Simulation summary

reaction SOBr(g) → SBr(g) + O(g) by PBE0-D3(BJ)//ωB97X-D3(BJ) (remark: not checked against measurements) -> bond dissociation energy (BDE) at 0 K 4.68 eV
fluorinated monoclinic HfO2(001), with 7.6 bridging F per nm², surface Hf atom (bonded to 4 O and 2 F, and to Cl of the adsorbate; 1.0 Å below the adsorbate-free surface's top heavy atom) beside intact adsorbed HfCl4, coverage 0.95 per nm² by HSE06 ΔSCF on r²SCAN+rVV10 geometries (remark: its lab check passed, but had no case like this; one of several forms of this termination; the surface is metastable, as it has a lower form; less sure for a transition metal in a compound) -> Hf 4f7/2 core-level shift with respect to the substrate line 0.06 eV
an adlayer of NH on Al-terminated θ-CuAl2(001), 1.46 nm² cell by rev-vdW-DF2 (remark: the surface itself rearranges; at best metastable in rev-vdW-DF2; lies above a mixture of thinner and denser layers in rev-vdW-DF2) -> WF at 12.3 per nm² 2.40 eV, q_Bader per adsorbate (average, 12.3 nm⁻²) -1.58 e
hydroxylated (101) surface of α-cristobalite SiO2, 4.9 OH nm⁻², all single silanols, reaction O-H* + Ta(NMe2)5 → O-Ta(NMe2)4* + HNMe2 (first ligand exchange), surface cell area 1.63 nm² by ωB97M-V//r²SCAN+rVV10 (remark: r2SCAN+rVV10 missed its lab check on barriers; a lower path may exist; the saddle may be that of another motion) -> energy barrier measured from an intermediate 0.12 eV, ΔE‡ measured from the infinitely separated reactants -0.82 eV, Eb,rev referenced to the adsorbed products 1.24 eV, max(Ej − Ei) over all states i and later states j of the reaction path, including the desorbed state 0.84 eV
zinc-blende GaP (F-43m), Cl on P's site, charge +2, no free-carrier scattering, 1e20 defects/cm³, 300 K, relaxation-time approximation by r²SCAN + T-matrix and Boltzmann transport (remark: this method missed its lab check on dopants that give free carriers; the defect's scattering is probably a little low) -> 50% accumulation frequency of the lattice thermal conductivity 1.4 THz, phonon MFP at 50% thermal conductivity accumulation 570 nm
a-Ga-Zn-O (cation ratio Ga:Zn = 5:1), Ga atom (bonded to 5 O; 3.91 Å from the defect) at an O vacancy (charge +2; the missing O was bonded to 1 Ga and 2 Zn; nearest metals Ga at 2.3 Å, Zn at 2.9 Å, Ga at 2.9 Å, Zn at 2.9 Å and Ga at 3.3 Å) by DFT (r2SCAN) (remark: not checked against measurements; a learned potential made the glass; without the cell's charged background, about 0.2 eV higher per unit of positive charge; with the core hole its sign may differ) -> initial-state gallium 1s core-electron binding energy minus its mean value in the film without defects -0.11 eV, Ga 1s binding energy shift in the initial-state approximation, relative to the same atom without the defect 0.13 eV
am-InGaZnO4, In atom (neighbours O at 2.10, 2.20, 2.23, 2.24 and 2.41 Å; H at 1.80 Å; nearest metal Zn at 3.09 Å; 1.8 Å from the defect) at an O vacancy holding one H (charge -1; as H on metal; the missing O was bonded to 3 In and 1 Ga; nearest metals Ga at 1.5 Å, Zn at 1.9 Å, Ga at 2.2 Å, Zn at 3.2 Å and Ga at 3.3 Å) by HSE06 on r²SCAN geometries (remark: such values missed their lab check, which had only other elements; a learned potential made the glass; metals trap two of the electrons, and in HSE06 such forms are almost never as stable as charge +1) -> C_Q(¹¹⁵In) -302 MHz, electric field gradient asymmetry parameter 0.73
monoclinic Hf0.75Zr0.25O2, space group P21/c, doped with aluminum (12.5% of cation sites) and containing 3.12% compensating oxygen vacancies, zero stress, one Hf21Zr7Al4O62 special quasirandom structure (SQS) by DFT (PBEsol) -> direction-averaged clamped-strain static permittivity 18.3, minimum principal value of the static relative permittivity tensor at fixed strain 15.3, intermediate principal value of the clamped static dielectric tensor 18.8, maximum principal static dielectric constant, strain-clamped 21.0
a-SiBCN (8 at.% H, Si28B24N54C8H10 supercell), reaction B-N + H2 → B-H + H-N of one molecule with one B-N bond, minimum encountered when sampling such bonds by rev-vdW-DF2 on r²SCAN+rVV10 geometries (remark: barely checked against measurements; the glass is a bond-switching model; this glass's gap and easiest reactions may be those of defects; probably about 0.2 eV too low, to judge by coupled cluster on molecules) -> reaction barrier measured from the free molecule and the empty glass 0.66 eV
the reaction O2* → 2 O* on Rh(111) precovered with 1.9 (Cp) per nm², 1.57 nm² cell by RPBE//rev-vdW-DF2 (remark: any barrier to entering the layer is left out) -> transition-state level on the energy profile, with the gas-phase reactant as zero -0.93 eV
fcc Cu symmetric tilt Σ5 (210)/[001] GB with Bi solute, solute coverage of one atom per 0.86 nm² by DFT (PBEsol) (remark: the same calculation in r2SCAN missed its lab check) -> segregation energy at the most stable site, relative to a substitutional site in bulk Cu (negative = favorable segregation) -1.32 eV
wurtzite Al0.75Sc0.25N containing 12.5 at.% yttrium relative to total cations, zero stress, one Al30Sc12Y6N48 special quasirandom structure (SQS) by hybrid DFT (HSE06) -> ε11^S (static, ⊥ c) 9.78, clamped static relative permittivity along the c axis 14.08
chlorine–technetium neutral-atom pair in isolation, zero of energy at infinitely separated atoms, lowest electronic state obtained by scalar-relativistic CCSD(T) (remark: not checked against measurements; less sure, as one determinant describes the pair poorly) -> E_int at R = 2 Å -2.638 eV
free-standing Hf0.5Zr0.5O2 slab (parent phase: polar orthorhombic Pca21, orientation: (010), cation layers: 6), polar axis c, Hf and Zr in alternate planes, in-plane lattice relaxed, with areas as cut, bare by r²SCAN+rVV10 (remark: not checked against measurements) -> mean cation–O bond length for 2-coordinate O at the surface 1.98 Å, mean Bader charge of 2-coordinate oxygen at the surface -1.22 e, mean cation–O bond length for 4-coordinate O at the surface 2.23 Å, mean Bader charge of 4-coordinate oxygen at the surface -1.37 e
Ru (P63/mmc), (40-43) surface, unreconstructed, terrace ending in a close pair of planes, vicinal to (10-11), lowest-energy edge termination in PBEsol, whose least coordinated atom is Ru with 8 neighbours by DFT (PBEsol) (remark: not checked against measurements) -> surface energy per unit area 3.4 J/m²
a-In-Ga-O (cation ratio In:Ga = 3:1), O atom (bonded to 3 In and 1 Ga; 2.74 Å from the defect) at an O vacancy holding one H (charge -1; as H on metal; the missing O was bonded to 3 In and 1 Ga; nearest metals In at 2.0 Å, Ga at 2.1 Å, In at 2.5 Å, In at 3.3 Å and In at 3.6 Å) by DFT (r2SCAN) (remark: such values missed their lab check; a learned potential made the glass; it may ionize in a larger cell; metals trap two of the electrons, and in HSE06 such forms are almost never as stable as charge +1; includes a lasting rearrangement of the glass) -> ¹⁷O NMR quadrupolar coupling parameter C_Q 1.97 MHz, electric field gradient asymmetry parameter 0.66